Calculated properties

We ran GGA-PBEsol on ordered Ni2Si0.5Ge0.5 in P-6m2 and found that its atomic volume is 11.0 Å^3/atom. We ran MACE-MPA-0 (machine-learned potential) on Hf2BiKO6 in P4/mmm and found that its atomic volume is 14.1 Å^3/atom. We ran SevenNet-0 (machine-learned potential) on NbBiSr2O6 in Pmm2 and found that its atomic volume is 17.6 Å^3/atom. We ran MACE-MPA-0 (machine-learned potential) on CdAg3 in P6_3/mmc (uniaxial strain ε = -0.75% along [0001]) and found that its atomic volume is 18.7 Å^3/atom.